formula & space group & method & result \\
\hline
tantalum ruthenium boride TaRu$_{3}$B & Pm-3m, cubic & SevenNet-0 (machine-learned potential) & shear modulus (Hill average) 69.50 GPa; Young's modulus (Hill average) 191.3 GPa; elastic constant C11 435.0 GPa; elastic constant C12 170.2 GPa; elastic constant C44 43.76 GPa; Poisson's ratio (Hill average) 0.377 \\
magnesium cadmium zinc telluride MgCd$_{2}$ZnTe$_{4}$ & Pmm2, orthorhombic & PET-MAD-S 1.6+D3(BJ) (machine-learned potential) & shear modulus (Hill average) 15.17 GPa; Young's modulus (Hill average) 40.56 GPa; Poisson's ratio (Hill average) 0.337; longitudinal speed of sound in a polycrystal 3.413 km/s; transverse speed of sound in a polycrystal 1.694 km/s; elastic Debye temperature 177.6 K \\